{"compound": "NaLi3NiTeO6", "space_group": "C2", "method": "r2SCAN+U", "mean electron effective mass [m_e]": 0.59}
{"compound": "SnBS3", "space_group": "P2_1/c", "method": "r2SCAN+rVV10", "mean electron effective mass [m_e]": 0.52}
{"compound": "FrCu2Cl6", "space_group": "C2/m", "method": "r2SCAN+rVV10", "mean electron effective mass [m_e]": 1.70}
{"compound": "PbSr2F6", "space_group": "Immm", "method": "r2SCAN", "mean electron effective mass [m_e]": 0.92}
{"compound": "C6H6MnN4S2", "space_group": "P2_1/c", "method": "r2SCAN+rVV10", "mean electron effective mass [m_e]": 13.00}
{"compound": "lanthanum dititanate", "space_group": "C2/m", "method": "r2SCAN", "mean electron effective mass [m_e]": 4.00}
{"compound": "ZnRb4Si2O7", "space_group": "P-1", "method": "r2SCAN", "mean electron effective mass [m_e]": 0.53}
{"compound": "FeSr2O3Cl", "space_group": "P4/nmm", "method": "r2SCAN+U", "mean electron effective mass [m_e]": 30.00}
{"compound": "AcLiI4", "space_group": "C2/m", "method": "r2SCAN+rVV10", "mean electron effective mass [m_e]": 0.97}
{"compound": "Ir2SrAs2", "space_group": "P3_221", "method": "r2SCAN", "mean electron effective mass [m_e]": 0.49}
{"compound": "RbCeAuSe3", "space_group": "Cmcm", "method": "r2SCAN+rVV10", "mean electron effective mass [m_e]": 43.00}
{"compound": "SmScO3", "space_group": "Pnma", "method": "r2SCAN", "mean electron effective mass [m_e]": 2.30}